Computed values

[HSE06] scandium tantalum sulfide (Sc5Ta4S) (space group No. 139): E_f = -0.36 eV per atom
[r2SCAN] Ba3Ga3Si2SbO14 (space group No. 150): onset energy of strong light absorption (abs. coeff. 10/μm) = 5.128 eV, 589 nm reflectivity = 8.402 %, index of refraction at 589 nm = 1.816, 589 nm extinction coefficient = 0.000, index of refraction at 193 nm = 2.066, 193 nm extinction coefficient = 0.180